{"formula": "RbCl3", "sg": "P-1", "case": "(100) surface, 11.0 Å film", "xc": "HSE12s", "calculated band-gap energy [eV]": 3.8}
{"formula": "SrCa5Mg4", "sg": "P4/mmm", "case": "(110) surface, 5.6 Å film", "xc": "PBEsol", "mean density of states in a window of roughly ±0.2 eV centred on E_F [states/eV per atom]": 1.011}
{"formula": "intermetallic SrLa₂Ag₂Al₇", "sg": "C2/m", "xc": "r2SCAN", "cell length a [Å]": 9.914, "unit-cell edge length b [Å]": 5.721, "c-axis lattice parameter [Å]": 9.619}
{"formula": "intermetallic TiNb₂Ru₃", "sg": "P-3m1", "case": "(10-10)-oriented surface, 11.4 Å film", "xc": "HSE06", "calculated band-gap energy [eV]": 0.0}
{"formula": "intermetallic Zr₃Cr₈Al", "sg": "P3m1", "case": "neutral V(Cr) (site 2 of 4), 36-atom cell", "xc": "PBEsol", "mean density of states in a window of roughly ±0.4 eV centred on E_F [states/eV per atom]": 1.018}
{"formula": "La₂N₆P₂Sr", "sg": "P-1", "case": "neutral V(La), 33-atom cell, from the pure elements", "xc": "PET-OMat-S+D3(BJ) (machine-learned potential)", "energy of formation [eV]": 6.7}
{"formula": "yttrium gold oxide (YAuO₂)", "sg": "R-3m", "xc": "r2SCAN", "calculated E_g^dir [eV]": 3.016}
{"formula": "intermetallic MoAl₂", "sg": "Cmcm", "case": "(001)-oriented surface, 7.3 Å film", "xc": "r2SCAN", "specific surface energy [J m-2]": 2.4}